crystal  space group  theory  result
Zn2LaCsBr8  R-3, rhombohedral  r2SCAN+rVV10  band center ε_3d − E_VBM of occupied Zn states -5.75 eV; number of 4p electrons per bromine atom in filled states 5.5; band center ε_4p − E_VBM of occupied Br states -1.69 eV
Ba2HfTe4  P21/m  r2SCAN+rVV10  band center ε_5p − E_VBM of occupied Te states -1.59 eV
LuLiCs2As2  Ibam, orthorhombic  r2SCAN+rVV10  band center ε_4s − E_VBM of occupied As states -9.30 eV; number of 4p electrons per arsenic atom in filled states 4.4; band center ε_4p − E_VBM of occupied As states -1.18 eV
Pb2BrCl3  P3m1, trigonal  r2SCAN+rVV10  band center ε_3p − E_VBM of occupied Cl states -1.90 eV
Pd3CeK2S6  Fmmm, orthorhombic  r2SCAN+rVV10  band center ε_4d − E_VBM of occupied Pd states -2.60 eV; number of 3p electrons per sulfur atom in filled states 4.6; band center ε_3p − E_VBM of occupied S states -2.45 eV
Nb6LuCl18  R-3, rhombohedral  r2SCAN+rVV10  band center ε_3p − E_VBM of occupied Cl states -4.39 eV
Rb2NpBr6  P4/mnc  r2SCAN+U  band center ε_4p − E_VBM of occupied Br states -1.19 eV
SrRb2GeCl6  P21/c, monoclinic  r2SCAN+rVV10  band center ε_3p − E_VBM of occupied Cl states -2.09 eV
AuGdBaTe3  Cmcm, orthorhombic  r2SCAN+rVV10  band center ε_5d − E_VBM of occupied Au states -4.25 eV; number of 5s electrons per tellurium atom in filled states 1.8; band center ε_5s − E_VBM of occupied Te states -11.11 eV; number of 5p electrons per tellurium atom in filled states 4.8; band center ε_5p − E_VBM of occupied Te states -2.59 eV
Cs3Ge2Cl9  P3m1, trigonal  r2SCAN+rVV10  band center ε_3p − E_VBM of occupied Cl states -2.51 eV
CeBa3Se7  Imm2, orthorhombic  r2SCAN+rVV10  band center ε_4p − E_VBM of occupied Se states -1.69 eV
NaBiTe2  R-3m  r2SCAN+rVV10  band center ε_5p − E_VBM of occupied Te states -1.60 eV
NaTl2HgCl5  Cmc21  r2SCAN+rVV10  band center ε_3p − E_VBM of occupied Cl states -2.08 eV
AgTlGeBr4  P21/m, monoclinic  r2SCAN+rVV10  band center ε_4s − E_VBM of occupied Ge states -6.21 eV; number of 4p electrons per germanium atom in filled states 1.8; number of 4p electrons per bromine atom in filled states 5.3; band center ε_4p − E_VBM of occupied Br states -2.19 eV
Ba2LaMnSe5  Cmc21  r2SCAN+rVV10  band center ε_3d − E_VBM of occupied Mn states -2.73 eV; number of 4p electrons per selenium atom in filled states 5.0; band center ε_4p − E_VBM of occupied Se states -1.72 eV
NdTeCl  P4/nmm, tetragonal  r2SCAN+rVV10  band center ε_3p − E_VBM of occupied Cl states -4.60 eV